We ran HSE06 (partly with r²SCAN force constants) + T-matrix and Boltzmann transport on a H interstitial defect in beta-Si3N4 (space group P63/m, #176) (charge -1, no free-carrier scattering, 1e20 defects/cm³, averaged over directions) (remark: the same calculation in r2SCAN missed its lab check on dopants that give free carriers; the defect's scattering is probably a little low; this method makes the pure crystal's conductivity far too high; a defect's relative effect may be much too large) and found that its reduction of the lattice thermal conductivity at 300 K is 31 %. We ran LDA on perovskite SrTiO3 with 1 Sr replaced by Ba in a supercell of 4 formula units ((001) film clamped to the lattice of SrMoO3, space group Pm, pseudocubic axes a ≤ b) (remark: not checked against measurements; for one orientation of the dopants; the cell is polar, so this may be a frozen ferroelectric's response; omits the quantum motion that keeps real SrTiO3 non-polar; includes local shifts around the defects) and found that its ionic polarization from formal charges is 17.8 μC/cm². We ran r2SCAN on O vacancy in amorphous Ga–Zn–O with a cation ratio Ga:Zn of 1:5 (mean over sites, Fermi level at the conduction band minimum, against ½O2) (remark: a learned potential made the glass; not checked against measurements) and found that its formation energy (charge +2) is 3.78 eV and its formation energy (charge 0) is 3.57 eV. We ran ωB97M-V//r²SCAN+rVV10 on the etch step (*O)3Si(OH) + HF(g) → (*O)3SiF + H2O(g) (HF replacing OH) on α-cristobalite SiO2(101) with 4.9 single silanols per nm² (1.63 nm² cell) (remark: r2SCAN+rVV10 missed its lab check on barriers) and found that its activation barrier (from the adsorbed state) is 1.26 eV, its transition-state energy (relative to the separated reactants) is 0.66 eV and its reverse barrier (from the adsorbed products) is 1.24 eV. When a Zn atom (bonded to 3 O; to 4 O without the defect; 2.51 Å from the defect) at an O vacancy (charge 0; the missing O was bonded to 2 Ga and 2 Zn; nearest metals Ga at 1.5 Å, Ga at 1.6 Å, Zn at 2.5 Å, Zn at 3.3 Å and Zn at 3.6 Å) in amorphous InGaZnO4 of low density (5.24 g/cm³) is calculated with r2SCAN (remark: such values missed their lab check; a learned potential made the glass), the quadrupole coupling C_Q of ⁶⁷Zn is 53.7 MHz and the field-gradient asymmetry η is 0.45. When the gas-phase reaction TeH(NMe2) → Te + HNMe2 is calculated with transition-state theory on ωB97M-V//PBE0-D3(BJ) (remark: not checked against measurements; the products need a change of spin), the log10 of the high-pressure rate constant in s⁻¹ (200 °C) is -2.8, the log10 of the high-pressure rate constant in s⁻¹ (300 °C) is -0.1 and the log10 of the high-pressure rate constant in s⁻¹ (400 °C) is 1.9. We ran r²SCAN+rVV10 on a full inhibitor layer of acetylacetone (enol) (bound by Hacac → C5H7O2* + ½ H2) on bare (0001) face of ruthenium (1.57 nm² cell, 2.5 molecules per nm²) (remark: this method missed its lab check on layers' densities and losses) and found that its mean reaction energy per molecule is -1.94 eV and its reaction energy of putting back the most weakly held molecule is -1.13 eV. We ran transition-state theory on r²SCAN+rVV10 on the reaction [C5H13O2Si]* + Ru(tmm)(CO)3 → [C5H13O2Si]Ru(tmm)(CO)2* + CO (Ru(tmm)(CO)3 = tricarbonyl(trimethylenemethane)ruthenium) at a full inhibitor layer of trimethoxy(propyl)silane (bound by Si(nPr)(OMe)3 + H* → SiC5H13O2* + CH4O; 1.8 per nm²) on O-terminated TiN(111) with 1 ML O on the sites of the next N layer and H on 1/3 of the O atoms (1.62 nm² cell, gas at 10 Pa) (remark: not checked against measurements; with estimated vibrations) and found that its log10 of the rate constant of desorption of the gaseous product in s⁻¹ (250 °C) is 11.9 and its log10 of the reaction probability per collision (250 °C) is -19.3. We ran r²SCAN with half a core hole on an O atom (neighbours Ga at 1.84 Å (which has 5 O), Ga at 1.85 Å (4 O), In at 2.21 Å (5 O)) in amorphous phase of In-Ga-Zn-O with 1:3:2 cation stoichiometry (defect-free, quenched sample 2, rearranged to a lower form, 1 eV broadening, energy scale calibrated to ZnO's measured peak) (remark: not checked against measurements; a learned potential made the glass) and found that its peak cross-section of the O K-edge absorption (1st of 4 peaks) is 1.00 Mb, its peak cross-section of the O K-edge absorption (2nd of 4 peaks) is 1.01 Mb, its peak cross-section of the O K-edge absorption (3rd of 4 peaks) is 0.83 Mb and its peak cross-section of the O K-edge absorption (4th of 4 peaks) is 0.51 Mb. We ran CCSD(T)//PBE0-D3(BJ) on the gas-phase reaction CH3N(CH3)CH2CH2NCH2 → HN(CH3)2 + CH2CHNCH2 (remark: not checked against measurements) and found that its reaction enthalpy at 298 K is 63.1 kJ/mol. When an As interstitial defect in hawleyite (CdS) (with the pure elements as reservoirs) is calculated with HSE06 (remark: a lower state may be missing; the guest may have taken a host atom's site; not checked against measurements), the formation energy with Fermi level at valence band top (charge +3) is 0.09 eV and the formation energy with Fermi level at valence band top (charge -1) is 5.12 eV. When the gas-phase reaction BMe2(nPr) → BMe2 + nPr is calculated with a collision-limit estimate on r²SCAN-D4//PBE0-D3(BJ) (remark: not checked against measurements), the log10 of an upper bound on the high-pressure rate constant in s⁻¹ (200 °C) is -22.4, the log10 of an upper bound on the high-pressure rate constant in s⁻¹ (300 °C) is -15.0 and the log10 of an upper bound on the high-pressure rate constant in s⁻¹ (400 °C) is -9.8. We ran HSE06 ΔSCF on r²SCAN geometries on a Ga atom (with a share of the trapped electrons; neighbours O at 1.88, 1.90 and 1.97 Å; nearest metal Zn at 2.39 Å; 3.44 Å from the defect) at an O vacancy holding one H (charge -1; as H on metal; the missing O was bonded to 2 Ga and 2 Zn; nearest metals Ga at 1.8 Å, Zn at 2.6 Å, Zn at 2.8 Å, Zn at 3.3 Å and Zn at 3.4 Å) in amorphous Ga-Zn mixed oxide with a molar Ga-to-Zn ratio of 1:2 (remark: not checked against measurements; a learned potential made the glass; metals trap two of the electrons, and in HSE06 such forms are almost never as stable as charge +1; includes a lasting rearrangement of the glass; without the cell's charged background, about 0.2 eV higher per unit of positive charge) and found that its core-level Ga 2p binding-energy shift (relative to its element's mean in the defect-free film) is -0.76 eV. We ran RPBE//rev-vdW-DF2 on the Cu(111)-mediated fragmentation of Al(CH3)* into Al* and CH3* (remark: this method puts whole depositions too far uphill) and found that its reaction energy (each species adsorbed separately) is 1.59 eV. We ran PBEsol on the Σ11 (554)/(-1-18)[1-10] asymmetric tilt grain boundary in bcc W (remark: the same calculation in r2SCAN missed its lab check) and found that its grain boundary energy is 2.721 J/m². We ran r2SCAN on Zn at the Si position in 4H-SiC (space group P63mc, #186) (in its lowest form at each charge) (remark: not checked against measurements) and found that its lowest principal value of the elastic dipole (positive if it expands the crystal) (charge -2, Fermi level at the valence band top) is 5.0 eV, its middle principal value of the elastic dipole (positive if it expands the crystal) (charge -2, Fermi level at the valence band top) is 5.0 eV and its highest principal value of the elastic dipole (positive if it expands the crystal) (charge -2, Fermi level at the valence band top) is 13.3 eV. We ran one-shot HSE06 on r²SCAN+rVV10 orbitals and geometries on the 6-cation-layer brookite TiO2(100) slab in vacuum (indexed on a 9.2 × 5.4 × 5.1 Å cell, with 1 × (O added as a peroxide) on each face per 28 Å² cell) (remark: not checked against measurements; one-shot gaps come out too wide in this compound; the k-mesh can miss a band edge) and found that its electron affinity (mean of both faces) is 4.58 eV and its computed band gap (counting any surface states) is 4.29 eV. When regular network O atom close to the interface of amorphous Al2O3 on amorphous InGa3Zn2O8 (0.4 Å into the amorphous Al2O3 from interface 2, total charge +1, reaction: O-H → H on another O, sought towards the channel's middle) is calculated with r²SCAN + transition-state theory with a kT/h prefactor (remark: one path at one site in one model; not checked against measurements), the log10 of the zero-point-corrected reverse rate per second (at 125 °C) is 2.7 and the log10 of the zero-point-corrected reverse rate per second (at 400 °C) is 7.1. When MgO (space group Fm-3m, #225) (in shear on (111) along [11-2], other stresses relaxed) is calculated with r2SCAN (remark: past the first instability in r2SCAN), the true shear stress (at 42% shear strain) is 30.0 GPa, the true shear stress (at 45.5% shear strain) is 29.6 GPa and the true shear stress (at 49% shear strain) is 29.0 GPa. When the electron-attachment-induced cleavage of vapor-phase RuHCl2 into neutral RuHCl and the atomic chlorine anion is calculated with CCSD(T)//ωB97X-D3(BJ) (remark: not checked against measurements; a ground state's spin is unsure), the thermochemical threshold energy at 0 K is 0.29 eV. When Al–Cl bond cleavage in Al(N(CH3)2)Cl2* yielding Al(N(CH3)2)Cl* and Cl* on the Al/Ir termination of IrAl(110) is calculated with r²SCAN+rVV10//rev-vdW-DF2 (remark: the same calculation in rev-vdW-DF2 missed its lab check), the activation barrier from the adsorbed reactant is 0.34 eV and the energy of the transition state relative to the gas-phase reactant is -2.48 eV. When an Zn-atom interstitial in amorphous SiCN:H film material with hydrogen concentration of 39 at.% (charge +1, mean over cells' lowest sites) is calculated with r2SCAN (remark: the glass is a bond-switching model), the Bader charge of Zn is 0.57 e and the net spin moment is 1 μB. When a Ga atom (with a share of the trapped electrons; neighbours O at 1.92, 1.93 and 1.96 Å; nearest metal Ga at 2.58 Å; 1.51 Å from the defect) at an O vacancy (charge 0; the missing O was bonded to 2 Ga and 1 Zn; nearest metals Ga at 1.5 Å, Ga at 1.6 Å, Zn at 2.1 Å, Zn at 3.4 Å and Ga at 3.5 Å) in amorphous phase of In-Ga-Zn-O with 1:2:1 cation stoichiometry is calculated with LAK on r²SCAN geometries (remark: such values missed their lab check; a learned potential made the glass), the quadrupole coupling C_Q of ⁷¹Ga is -23.6 MHz and the field-gradient asymmetry η is 0.58. When the etch step H(g) → H (on the site's own Si), with the surface's Si-Si (the named bond) parted (the first reaction of H• near the Si-Si back bond of (*Si)2SiCl2; once the site has reacted with 1 Cl2) on Si(111) with one Cl on each top Si atom (1.15 nm² cell) is calculated with HSE06-D3(BJ)//r²SCAN+rVV10 with a CCSD(T) cluster correction (remark: this method missed its lab check on barriers; an adsorbed atom starts beneath the surface; another bond may react more easily; includes the strain of a crowded layer; semilocal DFT tends to lower or remove radicals' barriers; the path was followed in a higher electronic state), the activation barrier (from the adsorbed state) is 0.21 eV, the transition-state energy (relative to the separated reactants) is 0.20 eV and the overall barrier (largest rise from any state to a later one) is 0.21 eV. When Pd at the Al position in α-Al2O3 (space group R-3c, #167) (charge -3, atom: Al with 6 O at 1.85 to 1.97 Å, 3.3 Å from the defect) is calculated with HSE06 ΔSCF on r²SCAN geometries (remark: such values missed their lab check, which had only other elements), the core-level Al 2p binding-energy shift (relative to the perfect crystal) is -1.62 eV. When non-resonant production of the Be⁺/F⁻ ion pair by electron impact on gaseous BeF is calculated with r²SCAN-D4//ωB97X-D3(BJ) (remark: not checked against measurements), the thermochemical threshold energy at 0 K is 11.61 eV. When Pd/h-BN (one Pd atom, pristine unsupported monolayer) is calculated with RPBE on r²SCAN+rVV10 geometries (remark: not checked against measurements), the barrier to pass through the sheet from where it lands is 6.47 eV. When wurtzite Al0.75Sc0.25N with Hf on 4.17% of the cation sites and C on 4.17% of the anion sites (stress-free, one quasi-random Al34Sc12Hf2C2N46 cell) is calculated with r²SCAN+rVV10, the mean Bader charge of Al is 2.49 e, the mean Bader charge of Sc is 1.89 e, the mean Bader charge of Hf is 2.24 e, the mean Bader charge of N is -2.31 e and the mean Bader charge of C is -2.75 e. We ran RPBE//rev-vdW-DF2 on a CH2N surface species on NiSi(010) with Ni and Si in the outermost layer (axis lengths b < a < c) (remark: the same calculation in rev-vdW-DF2 missed its lab check) and found that its formation energy (against CH4(g), NH3(g) and H2(g)) is 1.65 eV. We ran one-shot HSE06 on r²SCAN+rVV10 orbitals and geometries on a vacuum-separated ZrO2 (101) slab containing 8 cation planes and constructed from the non-centrosymmetric orthorhombic structure (space group Pca2_1) (polar axis c, with 1 × (O replaced by 2 Cl) on each face per 37 Å² cell, faces named by its polarization as cut) (remark: not checked against measurements) and found that its energy of the crystal that it was cut from relative to the bulk monoclinic (P21/c) phase is 62.4 meV per cation. When Si-O bond breaking by HF(aq) in SiO2 modeled as a Si(OH)3-OSiH3 cluster (no further explicit waters, etchant at 1 mol/L, associative path) is calculated with PBE0-D3(BJ)/SMD//B3LYP-D4 (remark: this method missed its lab check), the Gibbs energy of the reactant complex relative to the separated reactants (25 °C) is 5.3 kJ/mol, the Gibbs energy of the first transition state relative to the separated reactants (Si-F forms and H transfer, 25 °C) is 97.9 kJ/mol, the Gibbs energy of the intermediate relative to the separated reactants (adduct, 25 °C) is 10.3 kJ/mol, the Gibbs energy of the second transition state relative to the separated reactants (Si-O breaks and H transfer, 25 °C) is 91.0 kJ/mol and the Gibbs energy of the product complex relative to the separated reactants (25 °C) is -6.3 kJ/mol. When an isolated pair of neutral Ar atoms (lowest electronic state found, head-on collision, by centre-of-mass energy) is calculated with scalar-relativistic Hartree-Fock (remark: the same calculation in r2SCAN missed its lab check on noble gases' repulsion below 80 eV), the distance of closest approach (at 1000 eV) is 0.4565 Å and the distance of closest approach (at 3000 eV) is 0.294 Å.